Computed values

| formula | symmetry | theory | orbital magnetic moment of germanium with spins along the a axis [μB] | orbital magnetic moment of silicon with spins along the a axis [μB] |
|---|---|---|---|---|
| Hf3Mn3Ge2Si | P-62m, No. 189 | r²SCAN + SOC | -0.001 | -0.011 |